SiH4 on Si-terminated tetragonal WSi2(112) with 6.4 preadsorbed Br atoms per nm², 1.24 nm² of surface per periodic cell
functional: rev-vdW-DF2
remark: the surface itself rearranges; the layer has a lower arrangement that the search missed
intramolecular Si–H bond length of the adsorbed species: 1.49 Å

SiH3Cl adsorbed on F-precovered (17.7 nm⁻²) Si-terminated Mo3Si(110), 1.35 nm² of surface per periodic cell
functional: rev-vdW-DF2
remark: the surface itself rearranges
intramolecular Si–H bond length of the adsorbed species: 1.49 Å
intramolecular Si–Cl bond length of the adsorbed species: 2.07 Å

SiH3Cl on CoSi2(111), Si-terminated, precovered with iPr-dad (0.7 nm⁻²), 1.49 nm² cell, iPr-dad: 1,4-diisopropyl-1,4-diazabutadiene
functional: rev-vdW-DF2
intramolecular Si–H bond length of the adsorbed species: 1.49 Å
intramolecular Si–Cl bond length of the adsorbed species: 2.08 Å